First-principles data

We ran r2SCAN on HSE06 geometries on a Be(Al)-Mg(Al) pair in wurtzite aluminum nitride (#186) (charge -1, spin 1/2, about Cs symmetry, nucleus: Al with 4 N at 1.87 to 1.92 Å, 2.79 Å from the atom with the most spin) (remark: the isotropic part lacks core polarization) and found that its a_iso(²⁷Al) is 1.82 MHz and its ²⁷Al dipolar hyperfine coupling b (A∥ = a_iso + 2b) is 0.38 MHz. We ran DD-PBE0 on HSE06 geometries on a C(O)-C(O) pair in sapphire (aluminium oxide) (charge 0, spin 1, about C1 symmetry, nucleus: Al with 5 O at 1.86 to 2.01 Å and 1 C at 1.98 Å, 1.98 Å from the atom with the most spin, mean of 2 alike) (remark: the isotropic part lacks core polarization) and found that its a_iso(²⁷Al) is 74.9 MHz and its ²⁷Al dipolar hyperfine coupling b (A∥ = a_iso + 2b) is 5.97 MHz.